the SiF$_{3}$-SiH$_{2}$SiH$_{3}$ + CH3CO3H reaction (aqueous Si-Si oxidation, cluster model of Si) (3 further explicit waters, etchant at 1 mol/L, multistep oxidation) was studied in ωB97M-V/SMD//B3LYP-D4 (remark: this method missed its lab check), where its electronic energy of the reactant complex relative to the separated reactants equals -31.5 kJ/mol, its electronic energy of the first transition state relative to the separated reactants (Si-O forms and H transfer) equals -20.6 kJ/mol, its electronic energy of the intermediate relative to the separated reactants (adduct) equals -37.6 kJ/mol, its electronic energy of the second transition state relative to the separated reactants (2 Si-O bonds form, Si-Si breaks and O-O breaks) equals -8.0 kJ/mol and its electronic energy of the product complex relative to the separated reactants equals -590.2 kJ/mol. the aqueous cleavage of the Ti-O bond of Ti(OSiH3)2(OH)-OSiH3 (a cluster model of a silicate of Ti) by water (3 further explicit waters, in pure water, hydrolysis) was studied in ωB97M-V/SMD//B3LYP-D4 (remark: this method missed its lab check; includes the metal's uptake of water; the metal may hold too few waters; forms with a further bridge, which can be much lower, were left out), where its electronic energy of the reactant complex relative to the separated reactants equals -47.3 kJ/mol, its electronic energy of the transition state relative to the separated reactants (Ti-O breaks) equals -16.8 kJ/mol and its electronic energy of the product complex relative to the separated reactants equals -39.0 kJ/mol. the wet-etch step in which HF and H$_{3}$O⁺ in water jointly break the Ge-Si bond of the SiGe cluster model Ge(SiH$_{3}$)$_{2}$(OH)-SiH$_{3}$ (3 further explicit waters, etchant at 1 mol/L, its parts already together, direct path with no adduct) was studied in ωB97M-V/SMD//B3LYP-D4 (remark: this method missed its lab check), where its electronic energy of the reactant complex relative to the separated reactants equals -52.4 kJ/mol, its electronic energy of the transition state relative to the separated reactants (Ge-F forms, Ge-Si breaks and 2 H transfers) equals 111.3 kJ/mol and its electronic energy of the product complex relative to the separated reactants equals -75.3 kJ/mol. Within ωB97M-V/SMD//B3LYP-D4, the aqueous cleavage of the Si-N bond of Si(NHSiH3)(NH2)2-NHSiH3 (a cluster model of silicon nitride) by F⁻ with NH4⁺ (3 further explicit waters, etchant at 1 mol/L, its parts already together, associative path) (remark: this method missed its lab check) is found to have an electronic energy of the reactant complex relative to the separated reactants of -43.2 kJ/mol, an electronic energy of the first transition state relative to the separated reactants (Si-F forms) of -23.7 kJ/mol, an electronic energy of the first intermediate relative to the separated reactants (adduct) of -39.3 kJ/mol, an electronic energy of the second transition state relative to the separated reactants (H transfer) of -21.3 kJ/mol, an electronic energy of the second intermediate relative to the separated reactants (adduct) of -46.6 kJ/mol and an electronic energy of the third transition state relative to the separated reactants (Si-N breaks) of -29.8 kJ/mol.